compound  symmetry  theory  result
dinickel trioxide (Ni2O3)  R-3c  r²SCAN+U  maximum local moment m_max 2.07 Bohr magnetons; magnetisation μ0M 1.45 T
WSc3O6  Ia-3  r2SCAN  maximum local moment m_max 1.37 Bohr magnetons; magnetisation μ0M 0.00 T; energy gain of the FM state over the most stable alternative spin configuration -28 meV per magnetic atom